Q: What does r2SCAN give for rhombohedral InLuO3 in No. 148?
A: The volume is 13.3 Å³/atom.

Task: estimate the PBEsol result for the (100) tetragonal HfO2 surface in No. 137 (9.0 Å slab).
Answer: electron affinity 1.96 eV
Measurements on HfO2 (phase not stated) find an electron affinity of 2.7 eV.